First-principles data

r2SCAN+rVV10 gives a C atom (in CH3O; bonded to 3 H and O) of reacted HCHO (turned into CH3O (with H from the slab, on Si)) on Si₀.₅Ge₀.₅(100)-(2×1) slab whose dimer atoms each carry one H (coverage 0.82 × 10¹⁴ cm⁻²) (remark: one random arrangement of the alloy; other products may be lower) a shortest bond length C-H of 1.09 Å, a longest bond length C-H of 1.10 Å, a bond length C-O of 1.42 Å and a height above the adsorbate-free surface's top heavy atom of 1.8 Å.
r2SCAN+rVV10 predicts that a C atom (in C4H10Al; bonded to 2 H, C and Al; one of 2 alike) of the adsorbed product of the step AlEt3 → AlEt2* + Et* on bare TiN(100) (coverage 0.86 per nm²) (remark: the product may have lower forms) has a shortest bond length C-H of 1.10 Å, a longest bond length C-H of 1.11 Å, a bond length C-C of 1.54 Å, a bond length C-Al of 2.01 Å and a height above the adsorbate-free surface's top heavy atom of 2.7 Å.
r2SCAN+rVV10 predicts that a C atom (bonded to 3 H and O) of intact adsorbed Hf(MeCp)2Me(OMe) on amorphous Al₂O₃ with 7.2 OH groups/nm² (coverage 0.45 × 10¹⁴ cm⁻²) (remark: one small patch, and a learned potential made the glass; the surface is metastable, as it has a lower form; a bond of the surface opens) has a shortest bond length C-H of 1.09 Å, a longest bond length C-H of 1.10 Å, a bond length C-O of 1.41 Å and a height above the adsorbate-free surface's top heavy atom of 1.2 Å.
r2SCAN+rVV10 gives a C atom (in C10H29N5Ta; bonded to 3 H and N; C-N 1.46 Å; one of 7 alike) of reacted Ta(NMe2)5 (split into C8H23N4Ta (on N and Si), H (on N) and C2H6N (on Si)) on clean β-Si₃N₄(0001) slab (coverage 0.67 × 10¹⁴ cm⁻²) (remark: the surface is metastable, as it has a lower form; other products may be lower) a shortest bond length C-H of 1.09 Å, a longest bond length C-H of 1.10 Å and a height above the adsorbate-free surface's top heavy atom of 3.4 Å.
r2SCAN+rVV10 gives a C atom (in C3H9Si; bonded to 3 H and Si) of the adsorbed product of the step SiMe3(NMe2) → SiMe3* + NMe2* on bare Ru(0001) (coverage 0.99 per nm²) (remark: the product may have lower forms) a shortest bond length C-H of 1.09 Å, a longest bond length C-H of 1.10 Å, a bond length C-Si of 1.89 Å and a height above the adsorbate-free surface's top heavy atom of 3.4 Å.
r2SCAN+rVV10 predicts that a C atom (bonded to 3 H and Si; C-Si 1.87 Å) of intact adsorbed SiMe2Cl2 on hydroxylated monoclinic HfO₂(1̄11) surface (2.3 terminal OH/nm², 2.3 bridging OH/nm²) (coverage 0.76 × 10¹⁴ cm⁻²) (remark: partly dissociated, with a bond stretched by over 18%; at best metastable, as a reacted form is lower) has a shortest bond length C-H of 1.09 Å, a longest bond length C-H of 1.10 Å and a height above the adsorbate-free surface's top heavy atom of 1.6 Å.
r2SCAN+rVV10 gives a C atom (bonded to 3 H and C) of intact adsorbed Pt(MeCp)Me3 on bare GaAs(110) (coverage 0.74 per nm²) (remark: partly dissociated, with a bond stretched by over 18%) a shortest bond length C-H of 1.09 Å, a longest bond length C-H of 1.10 Å, a bond length C-C of 1.49 Å and a height above the adsorbate-free surface's top heavy atom of 2.8 Å.
r2SCAN+rVV10 predicts that a C atom (bonded to 3 H and N; C-N 1.47 Å; one of 9 alike) of intact adsorbed Ta(NMe2)5 on bare, unpassivated (1̄11) surface of the monoclinic polymorph of ZrO₂ (coverage 0.75 × 10¹⁴ cm⁻²) (remark: partly dissociated, with a bond stretched by over 18%) has a shortest bond length C-H of 1.09 Å, a longest bond length C-H of 1.10 Å and a height above the adsorbate-free surface's top heavy atom of 1.6 Å.
r2SCAN+rVV10 predicts that a C atom (in C6H18N3Ti; bonded to 3 H and N; one of 6 alike) of the adsorbed product of the step Ti(NMe2)4 → Ti(NMe2)3* + NMe2* on clean (110)-oriented InP surface (coverage 0.68 × 10¹⁴ cm⁻²) (remark: the product may have lower forms) has a shortest bond length C-H of 1.09 Å, a longest bond length C-H of 1.10 Å, a bond length C-N of 1.48 Å and a height above the adsorbate-free surface's top heavy atom of 2.6 Å.
r2SCAN+rVV10 gives a C atom (bonded to 2 H and 2 C) of intact adsorbed (3-dimethylaminopropyl)dimethylindium on bare Cu(111) (coverage 1.14 per nm²) (remark: partly dissociated, with a bond stretched by over 18%; at best metastable, as a reacted form is lower) a shortest bond length C-H of 1.09 Å, a longest bond length C-H of 1.12 Å, a shortest bond length C-C of 1.51 Å, a longest bond length C-C of 1.52 Å and a height above the adsorbate-free surface's top heavy atom of 3.0 Å.